DFT results

DFT (PBEsol) run on Ta-Nb-Au compound Ta3Nb2Au [P4/mmm, No. 123], (110)-oriented surface, 9.4 Å film finished: electronic density of states near the Fermi level (within about 0.2 eV) = 1.143 states/eV per atom
r2SCAN+D3(BJ)-ATM run on Ag-Cu compound Ag2Cu5 [R-3m, No. 166] finished: electronic density of states near the Fermi level (within about 0.2 eV) = 0.274 states/eV per atom
HSE06 hybrid DFT run on Sr-Ca-Au-Zn compound SrCaAu2Zn2 [P-3m1, No. 164], (11-20)-oriented surface, 11.3 Å film finished: electronic density of states near the Fermi level (within about 0.2 eV) = 0.464 states/eV per atom
r2SCAN meta-GGA run on Au-Cu compound AuCu4 [I4/mmm, No. 139], (110)-oriented surface, 7.7 Å film finished: electronic density of states near the Fermi level (within about 0.2 eV) = 0.284 states/eV per atom
DFT (PBEsol) run on Ti2IrGe2 (titanium iridium germanide) [P4/mnc, No. 128], (100)-oriented surface, 9.6 Å film finished: electronic density of states near the Fermi level (within about 0.2 eV) = 0.644 states/eV per atom
BLYP run on LaCuCoP2 (lanthanum copper cobalt phosphide) [I-4m2, No. 119], (100)-oriented surface, 3.9 Å film finished: electronic density of states near the Fermi level (within about 0.2 eV) = 0.487 states/eV per atom
DFT (PBEsol) run on La2AsBi [R-3m, No. 166], (10-10)-oriented surface, 7.7 Å film finished: electronic density of states near the Fermi level (within about 0.2 eV) = 0.335 states/eV per atom
rev-vdW-DF2 run on Zr2Rh2Au [P4/mbm] finished: electronic density of states near the Fermi level (within about 0.2 eV) = 0.702 states/eV per atom
DFT (PBEsol) run on Zr-Ti-Co compound ZrTi4Co [P4/mmm, No. 123], (110)-oriented surface, 8.3 Å film finished: electronic density of states near the Fermi level (within about 0.2 eV) = 1.284 states/eV per atom
HSE06 hybrid DFT run on Y5PdTe4 [I4/m] finished: electronic density of states near the Fermi level (within about 0.2 eV) = 0.623 states/eV per atom
vdW-DF-cx run on Ca3FeN3 [Cmcm], (001) surface, 12.4 Å film finished: electronic density of states near the Fermi level (within about 0.2 eV) = 0.402 states/eV per atom, spin polarization near the Fermi level = 8.41 %, highest spin magnetic moment among all atomic sites = 1.668 μB
r2SCAN meta-GGA run on half-Heusler ScPtSn, (110)-oriented surface, 11.2 Å film finished: electronic density of states near the Fermi level (within about 0.2 eV) = 0.627 states/eV per atom
r2SCAN+rVV10 run on Cr-Rh compound CrRh2 [I4/mmm, No. 139] finished: electronic density of states near the Fermi level (within about 0.2 eV) = 0.911 states/eV per atom, average band velocity magnitude at EF = 4.739 10⁵ m/s
rev-vdW-DF2 run on Ca-In compound Ca2In [Pnma, No. 62], (010)-oriented surface, 8.0 Å film finished: electronic density of states near the Fermi level (within about 0.2 eV) = 0.982 states/eV per atom
DFT (PBEsol) run on Mg-Sc-Co compound MgSc2Co [P4/mmm, No. 123] finished: electronic density of states near the Fermi level (within about 0.2 eV) = 0.716 states/eV per atom, spin polarization near the Fermi level = 1.77 %, highest spin magnetic moment among all atomic sites = 0.629 μB
DFT-LDA run on Au3In5Sb [Imm2], (100) surface, 9.3 Å film finished: electronic density of states near the Fermi level (within about 0.2 eV) = 0.407 states/eV per atom
DFT (PBEsol) run on VMo2C2 (vanadium molybdenum carbide) [R-3m, No. 166], (11-20)-oriented surface, 8.9 Å film finished: electronic density of states near the Fermi level (within about 0.2 eV) = 0.680 states/eV per atom
r2SCAN meta-GGA run on Ba-Au-Ga compound Ba2Au5Ga, (100) film, about 10 Å thick (on the ordered crystal's own axes) finished: electronic density of states near the Fermi level (within about 0.2 eV) = 0.382 states/eV per atom
r2SCAN meta-GGA run on YPtPdIn [F-43m], (110) surface, 9.5 Å film finished: electronic density of states near the Fermi level (within about 0.2 eV) = 0.493 states/eV per atom
r2SCAN+rVV10 run on Zr-Pd-Cu compound ZrPd2Cu [Pmmn, No. 59], (001)-oriented surface, 9.7 Å film finished: electronic density of states near the Fermi level (within about 0.2 eV) = 0.540 states/eV per atom
DFT (PBEsol) run on double perovskite Ba2CaReO6 [I4/m, No. 87], (100)-oriented surface, 8.8 Å film finished: electronic density of states near the Fermi level (within about 0.2 eV) = 0.473 states/eV per atom
HSE06 hybrid DFT run on Zr2ZnIn, (100) film, about 11 Å thick ({110} on the underlying tetragonal axes), with Sn for the outermost In finished: electronic density of states near the Fermi level (within about 0.2 eV) = 0.574 states/eV per atom
DFT (PBEsol) run on Ta-W-Mo compound TaWMo2, (010) film, about 9 Å thick (on the ordered crystal's own axes), with Ru for the outermost Mo finished: electronic density of states near the Fermi level (within about 0.2 eV) = 0.952 states/eV per atom
DFT (PBEsol) run on Sr2YS3 (strontium yttrium sulfide) [P-3m1, No. 164], (11-20)-oriented surface, 8.1 Å film finished: electronic density of states near the Fermi level (within about 0.2 eV) = 0.318 states/eV per atom